DFT results

[GGA-PBEsol] ordered Mg1.5Zn0.5Au (space group #65), ε_[010] = -2%, uniaxial (remark: doubtful: the k-mesh, or the interpolation on it, may be too coarse): DOS near EF (about ±0.2 eV) = 0.260 states/eV per atom
[LDA] elemental nitrogen (space group #194), ε_biax = +1% in the (0001) plane: effective mass of electrons = 1.62 m_0